{"formula": "monoclinic Sn2Cd2S3Se", "sg": "No. 8", "case": "at 6 GPa", "xc": "mBJ", "remark": "doubtful: the k-points may have missed a band edge, or a crossing of bands", "calculated VBM–CBM gap [eV]": 0.52}
{"formula": "rhombohedral NbSTe", "sg": "No. 160", "xc": "r²SCAN+rVV10", "calculated VBM–CBM gap [eV]": 0.00}
{"formula": "trigonal Cu2Hg", "sg": "No. 164", "xc": "DFT (LDA)", "calculated VBM–CBM gap [eV]": 0.00}
{"formula": "orthorhombic PbK2O3", "sg": "No. 36", "xc": "HSE06@PBE", "calculated VBM–CBM gap [eV]": 2.65}
{"formula": "Li2TaNbO6", "sg": "C2", "case": "+1.2% uniaxial strain along [010]", "xc": "HSE06@PBE", "calculated VBM–CBM gap [eV]": 5.74}
{"formula": "hexagonal NaK5Se3", "sg": "No. 189", "xc": "DFT-PBE", "calculated VBM–CBM gap [eV]": 1.18}
{"formula": "monoclinic ScLaSi2O7", "sg": "No. 5", "xc": "hybrid DFT (HSE06)", "calculated VBM–CBM gap [eV]": 6.67}
{"formula": "monoclinic IrTiO4", "sg": "No. 14", "case": "-0.5% [001] uniaxial strain", "xc": "DFT-PBEsol", "calculated VBM–CBM gap [eV]": 0.00}